Calculated properties

We ran r2SCAN on a neutral Ca interstitial in Ca3Mg4La [P4/mmm] (32-atom cell) and found that its maximum atomic displacement in the host lattice is 1.529 Å. We ran r2SCAN on the (100) Cr1 Ru3 surface [Imm2] (6.7 Å film) (remark: doubtful: the cells may be in different spin or electronic states, so their differences needn't come from the stated change) and found that its work function is 4.30 eV. When Y3NbRu4 [P4/mmm] is calculated with HISS, the electronic DOS in a window of about ±0.4 eV centered on the Fermi energy is 0.306 states/eV per atom. We ran r2SCAN on a sheet of ordered MoSSe$_{0.5}$Te$_{0.5}$ [Pm] (1 layer) (remark: doubtful: it includes the strain energy of another functional's geometry) and found that its enthalpy of formation is -0.73 eV per atom. We ran HSE06 on a (001) film of TiCo (about 8 Å thick) and found that its work function is 4.47 eV. We ran r2SCAN+D4 on Cu2 Na3 O6 Sb1 [C2/m] (remark: not the ground state) and found that its highest spin magnetic moment among all atomic sites is 0.668 μB. When substitutional Cd on the Rh site (Cd$_{Rh}$) in L10 VRh (1 in 16) is calculated with PBEsol, the electronic DOS in a window of about ±0.4 eV centered on the Fermi energy is 1.002 states/eV per atom. When the (11-20) surface of Al2AsSb [P3m1] (8.3 Å film) is calculated with r2SCAN, the E$_{surf}$ is 0.58 J/m^2.